Ba2PbSn3O9 in No. 123 (shear strain of +1.2% between the [100] and [001] directions) was studied in GGA-PBE, where its energy relative to the unstrained cell equals 0.543 meV/atom and its shear stress equals 0.997 GPa.
CdSe in P-6m2 was studied in LDA, where its density of states within about 0.4 eV of the Fermi level equals 0.342 states/eV per atom and its energy relative to the wurtzite structure equals 270.1 meV/atom.
Co4B3 in No. 15 ((100) biaxial strain, ε_∥ = +3%, ε_⊥ = 0) was studied in GGA-PBE, where its density of states within about 0.4 eV of the Fermi level equals 0.976 states/eV per atom, its spin polarisation near the Fermi level equals -29.65 %, its largest spin moment on one atom equals 0.422 μB, its energy relative to the unstrained cell equals 23.74 meV/atom and its mean in-plane stress, positive in tension equals 14.05 GPa.
Within PBE0@PBE, Li5AgO2S in No. 123 (under uniaxial strain of +0.75% in the [100] direction) is found to have a theoretical smallest direct gap of 4.296 eV.